harmonic transition-state theory on rev-vdW-DF2 run on H-transfer step from adsorbed BH2OH to the Mo(110) surface, BH2OH* → BHOH* + H* (remark: this method missed its lab check on barriers) finished: log10(k_f/s⁻¹) at 200 °C = 10.6, log10(k_f/s⁻¹) at 300 °C = 11.1, log10(k_f/s⁻¹) at 400 °C = 11.4, log10(k_rev/s⁻¹) at 300 °C, per site at unit coverages = 8.8, log10 of the reaction probability per incident gas molecule at 300 °C = 0.0
ωB97M-V/SMD//B3LYP-D4 run on third transition state in the aqueous cleavage of the Si-O bond of Si(OH)2F-OSiH3 (a cluster model of SiO2) by water (helped by F⁻), 3 further explicit waters, etchant at 1 mol/L, associative path; at this point: Si-O breaks and H transfer finished: Wiberg bond order (WBO) of the silicon–oxygen bond to the leaving group = 0.39, intrinsic atomic orbital (IAO) charge on the Si center = 1.91 e, IAO atomic charge on the departing O atom = -0.92 e
optB88-vdW//rev-vdW-DF2 run on reaction Ti(CH3CH(CH2)CH3)(N(CH3)2)2Cl* → Ti(CH3C(CH2)CH3)(N(CH3)2)2Cl* + H* on Al-terminated γ-TiAl(110) (remark: the same calculation in rev-vdW-DF2 missed its lab check; further bonds break past the saddle) finished: forward activation barrier from the adsorbed reactant = 1.32 eV
a collision-limit estimate on ωB97M-V//PBE0-D3(BJ) run on gas-phase reaction WOF4(NH3) → WOF4 + NH3 (remark: not checked against measurements) finished: common logarithm of an upper bound on the high-pressure-limit rate constant in s⁻¹ at 200 °C = 6.0, common logarithm of an upper bound on the high-pressure-limit rate constant in s⁻¹ at 300 °C = 8.0, common logarithm of an upper bound on the high-pressure-limit rate constant in s⁻¹ at 400 °C = 9.3
LAK on r2SCAN geometries run on InGaZnO4 (amorphous), O atom (bonded to 2 In and 1 Ga; 3.18 Å from the defect) at an O vacancy (charge 0; the missing O was bonded to 1 In and 3 Zn; nearest metals Zn at 1.6 Å, Zn at 1.8 Å, In at 1.9 Å, Zn at 2.5 Å and Ga at 3.3 Å) (remark: such values missed their lab check; a learned potential made the glass) finished: ¹⁷O quadrupole coupling constant (C_Q) = 4.35 MHz
r2SCAN+rVV10 run on amorphous SiBCN with 8% H (modelled as Si28B24N54C8H10), one N2 molecule, at one cell's bottleneck, in a ring of 3 Si, 4 B, 1 C and 6 N atoms, centred 1.4 Å from the nearest atom of the undisturbed glass, closest contact N to H 1.91 Å, at the transition state (remark: the glass is a bond-switching model; for the intact gas, which may also react with the glass) finished: sum of the net Bader charges of the molecule's atoms = -0.09 e, molecular bond length = 1.113 angstrom, maximum atomic displacement of the glass = 0.70 angstrom, glass-network distortion energy ΔE_dist = 0.64 eV
rev-vdW-DF2 on r2SCAN+rVV10 geometries run on amorphous Si3N4, reaction Si-N + H2 → Si-H + H-N of one molecule with one Si-N bond, at one 1.74 Å bond picked as typical, with the attacked Si bonded to 4 N, and the leaving N to 3 Si at angles of 93° and 145° to the bond (remark: the same calculation in r2SCAN+rVV10 missed its lab check on reaction energies; a learned potential made the glass; the attacked bond doesn't fully break) finished: energy of reaction from the separated gas molecule and glass, negative when energetically favored = 1.16 eV
CCSD(T)//ωB97X-D3(BJ) run on fragmentation of a free WF molecule into atomic tungsten and the F⁻ anion upon electron capture (remark: not checked against measurements; a ground state's spin is unsure) finished: thermochemical reaction threshold ΔE(0 K) = 2.00 eV
r2SCAN run on asymmetric 44.4° grain boundary (1 -11 5)/(-1 -1 1) (Σ21) in fcc Al (remark: not checked against measurements; sensitive to the k-points) finished: grain boundary formation energy = 0.66 J m-2
HSE06 run on HfZrO4 (P-1, No. 2), interstitial carbon atom, an ordered alloy (remark: a lower state may be missing; a charge may not be stable; this method missed its lab check on levels) finished: PL FWHM (300 K, hole capture, initial charge +1) = 0.92 eV
ωB97M-V//ωB97X-D3(BJ) run on gas-phase abstraction Ru(chd)(CO)3 + OH → Ru(cyclo[CH2CHCHCHCHCH])(CO)3 + H2O, chd: 1,3-cyclohexadiene (remark: this method missed its lab check on activation energies) finished: enthalpy of the doublet transition state relative to the separated reactants at 298 K = -7.6 kJ/mol
scalar-relativistic Hartree-Fock run on pair of neutral Nb and Tc atoms in vacuum, lowest electronic state found, head-on collision, by centre-of-mass energy (remark: not checked against measurements) finished: apsis of the collision at 3 eV = 1.818 angstrom, apsis of the collision at 10 eV = 1.561 angstrom, apsis of the collision at 30 eV = 1.348 angstrom, apsis of the collision at 100 eV = 1.117 angstrom, apsis of the collision at 300 eV = 0.905 angstrom, apsis of the collision at 1000 eV = 0.672 angstrom
HSE06 run on m-HfO2, oxygen vacancy neighboring lanthanum at the hafnium position, on the O site with 3 Hf neighbours at a mean 2.08 Å, net spin 0 μB at charge +1 and 1 μB at charge 0 finished: (+1/0) level relative to the valence band maximum = 3.96 eV, (+1/0) level's depth below the conduction band minimum = 1.76 eV
HSE06 run on HfSiO4 (I41/amd), vacancy of Hf next to interstitial H, in its lowest form at each charge (remark: not checked against measurements) finished: P_min (q = -3, E_F at VBM), lowest principal value of the elastic dipole tensor P_ij (P > 0 for expansion) = 10.9 eV, elastic dipole P_mid (intermediate eigenvalue, positive for outward expansion of the crystal), charge -3, E_F = VBM = 12.9 eV, P_max(q = -3, E_F = E_VBM), largest eigenvalue of the elastic dipole tensor (positive = expansion) = 21.9 eV
ωB97M-V//ωB97X-D3(BJ) run on fragmentation of a free PtI molecule into atomic platinum and the I⁻ anion upon electron capture (remark: not checked against measurements; includes a large, rough spin-orbit shift; a ground state's spin is unsure) finished: thermochemical reaction threshold ΔE(0 K) = -0.42 eV
r2SCAN+rVV10 run on unpassivated AlN(10-10) surface, etch step *NH2 + *NH → *N + NH3(g) (NH3 forming from NH2 and a neighbouring NH; once the site has reacted with 3 HCl), 0.93 nm² cell (remark: the initial surface may have a lower form) finished: zero-point-energy contribution to the activation barrier = -0.17 eV, zero-point vibrational energy correction to the reaction energy, final state the separated products = -0.15 eV
r2SCAN+rVV10 run on Pb-doped m-HfO2 (P21/c), 3.12 cat% Pb, with 1.56% compensating O vacancies, stress-free, one quasi-random Hf31PbO63 cell finished: monoclinic angle β = 99.0 degrees, cell volume normalised by the number of cation sites = 34.32 Å^3
transition-state theory on r2SCAN+rVV10 run on amorphous SiOₓ with x = 1.5 (modelled as Si44O66), reaction Si-O + HF → Si-F + H-O of one molecule with one Si-O bond, at one 1.65 Å bond picked for a low transition state, with the attacked Si bonded to 3 O and 1 Si, and the leaving O to 2 Si at an angle of 136° to the bond (remark: not checked against measurements; the glass is a bond-switching model; may be several orders of magnitude too high; the highest of 2 saddles; no tunnelling or back reaction) finished: log10 of the rate constant in s⁻¹ from the pre-reaction complex at 25 °C = -0.2, log10 of the rate in s⁻¹, normalized per bond, at the equilibrium gas loading for 1 bar and 25 °C = -0.5
optB88-vdW//rev-vdW-DF2 run on HCN(a) → CN(a) + H(a) on RhAl(110)-Al/Rh (remark: the same calculation in rev-vdW-DF2 missed its lab check) finished: forward activation barrier from the adsorbed reactant = 0.83 eV, saddle-point energy with respect to the gaseous reactant = -0.37 eV
r2SCAN+rVV10 run on polar orthorhombic Pca2₁ HfO2 with Al on an Hf site paired with a vacant O site at the 180° domain wall on (100), with the tetragonal pattern reversed and the polar layers in register, charge +1, defect at (0, 0, 0) and (-0.25, -0.25, 0.25) of the non-polar parent's cell, 3-fold O site, one defect per 51 Å² of wall (remark: not checked against measurements; uncorrected for its images' field, which can attract the wall) finished: absolute value of the defect energy difference between the two domains = 0.002 eV
HSE06 run on Lu5In3 (P63/mcm), r2SCAN structure (remark: a lower, magnetic state may exist) finished: specific Sharvin conductance, (0001) plane = 0.307 ×10¹⁵ S/m², specific Sharvin conductance, (10-10) plane = 0.262 ×10¹⁵ S/m², specific Sharvin conductance, (11-20) plane = 0.270 ×10¹⁵ S/m², specific Sharvin conductance, (10-11) plane = 0.304 ×10¹⁵ S/m²
scalar-relativistic CCSD(T) run on pair of neutral Li and V atoms in vacuum, lowest electronic state found, relative to the separate atoms (remark: not checked against measurements) finished: energy relative to the separated atoms at R = 0.3 Å = 694.5 eV, energy relative to the separated atoms at R = 0.35 Å = 475.3 eV, energy relative to the separated atoms at R = 0.4 Å = 335.9 eV, energy relative to the separated atoms at R = 0.45 Å = 244.9 eV, energy relative to the separated atoms at R = 0.5 Å = 183.8 eV, energy relative to the separated atoms at R = 0.6 Å = 110.7 eV
harmonic transition-state theory on rev-vdW-DF2 run on reaction Al(N(CH3)2)* + H* → Al* + HN(CH3)2* on Al-terminated θ-CuAl2(001) (remark: this method missed its lab check on barriers; the saddle is only one stage's, and another may be higher; DFT didn't follow the whole path) finished: log10 of the forward rate constant in site⁻¹ s⁻¹ at 200 °C and unit coverages = 0.6, log10 of the forward rate constant in site⁻¹ s⁻¹ at 300 °C and unit coverages = 3.0, log10 of the forward rate constant in site⁻¹ s⁻¹ at 400 °C and unit coverages = 4.7, log10(k_rev/s⁻¹) at 300 °C, per site at unit coverages = 3.0
B2GP-PLYP-D3(BJ)//ωB97X-D3(BJ) run on gaseous TaHCl2, name: dichlorohydridotantalum (remark: the singlet is spin-contaminated, so the true gap is probably about twice this) finished: E(singlet) − E(triplet) = 0.20 eV